DFT results

1. alpha-cristobalite SiO2 in P41212, (001) surface, 15.8 Å film: PBE+D3(BJ) ionization potential 8.09 eV [measured: SiO2 (amorphous): ionisation energy 9.4 eV]
2. Co3Cu2 in Immm: LDA lattice constant a 2.435 Å, lattice constant b 3.513 Å, lattice constant c 12.12 Å, density 9.738 g/cm³, mean distance to the nearest neighbour 2.412 Å, shortest distance between two atoms 2.407 Å
3. NiZnAl4 in I422, Cd_{Zn}, 1 out of 4: PBE (remark: doubtful: it includes the strain energy of another functional's geometry) substitution energy 1.29 eV
4. Hf2Zr2CN3 in R-3m, Sn substituting for Zr, 1 in 8: PET-OMat-S (machine-learned potential) substitution energy 6.06 eV
5. ordered In0.2Al0.8P0.5Sb0.4As0.1 in Cm: r²SCAN density 3.864 g/cm³, mean distance to the nearest neighbour 2.460 Å, lattice constant a 21.53 Å, lattice constant b 4.132 Å, lattice constant c 11.67 Å, β of the conventional cell 105.9 °
6. (0 0 1)-oriented Ta2TiC3 surface in I4/mmm, thickness t = 13.2 Å: r²SCAN density of states within about 0.2 eV of the Fermi level 0.307 states/eV per atom
7. InGa2P3 in I-4m2: HSE06@PBE computed smallest direct gap 2.023 eV
8. orthorhombic tin monoselenide in Pnma, free-standing 2D crystal, 1 ML: HSE06 computed smallest direct gap 1.487 eV [measured: bulk SnSe (Pnma): smallest direct gap 1.3 eV]
9. potassium chloride, film, in (110) orientation,, approx. thickness 8 Å, Rb instead of the outermost K: PBE mean distance to the nearest neighbour 3.309 Å, height between the outermost atoms 5.594 Å, distance from a replaced site to the nearest atom of the rest of the film 3.309 Å
10. hafnium trisulfide in P2_1/m, free-standing 2D crystal, 1 ML: PBE+D3(BJ) cleavage energy 0.41 J/m²
11. (1 1 0)-oriented magnesium silicide surface in Fm-3m, thickness t = 4.5 Å: PET-OMAD-S (machine-learned potential) surface energy 0.81 J/m²
12. (1 0 0)-oriented AgCuAl2 surface in Imm2, thickness t = 4.4 Å: PW91 surface energy 1.17 J/m²
13. CuSnO2 in P4mm, free-standing 2D crystal, 3 monolayers: rev-vdW-DF2 cleavage energy 0.26 J/m²
14. (0 1 0)-oriented Ta3Ti surface in Cmmm, thickness t = 9.3 Å: LDA density of states within about 0.2 eV of the Fermi level 1.792 states/eV per atom
15. zirconium tribromide in P6_3/mcm, Ti_{Zr}, doped with 16.7% titanium: LDA (remark: doubtful) density of states within about 0.4 eV of the Fermi level 0.344 states/eV per atom, spin polarisation near the Fermi level 24.97 %, net spin moment of the cell 0.828 μB, largest spin moment on one atom 0.578 μB
16. A15 Ti3Ir in Pm-3n, Pt substituting for Ir, 1 in 8: r²SCAN density of states within about 0.4 eV of the Fermi level 1.199 states/eV per atom